DFT results

| Crystal | Case | Theory | Shortest Mn–C bond length, q = +2 [Å] | Shortest Mn–C bond length, q = 0 [Å] | Shortest Mn–C bond length, q = -1 [Å] |
|---|---|---|---|---|---|
| 4H-silicon carbide | Mn interstitial | DD-RSH-CAM | 2.03 | 1.94 | 1.95 |